compound & space group & system & method & remark & on-site force constant of F (softest direction) [eV/Å²] & on-site force constant of F (intermediate direction) [eV/Å²] & on-site force constant of F (stiffest direction) [eV/Å²] \\
\hline
c-BAs & - & fluorine at the arsenic position, -1 charge state, spin 1/2, F relaxed off-center & r2SCAN meta-GGA & - & 3.2 & 3.3 & 30.1 \\
4H-SiC & - & fluorine at the carbon position, polytype: 4H, site: C (hexagonal), charge: +3 e & r2SCAN meta-GGA & rough, as a distortion around the defect is nearly unstable & 3.1 & 3.4 & 4.5 \\
monoclinic HfO$_2$ & P2$_1$/c & fluorine at the oxygen position, 3-fold O site, q = -1 & r2SCAN meta-GGA & sensitive to a small gap between the defect's levels & 3.4 & 8.5 & 16.8 \\